First-principles data

r2SCAN+rVV10 gives Sr₂PdO₃ (101) (Immm) grown on BaZnO₂ (10-10) (P3₁21) an interfacial work of separation of 1.61 J/m2, a minimum distance across the interface d_min of 1.89 Å and an interface dipole barrier of -2.26 eV.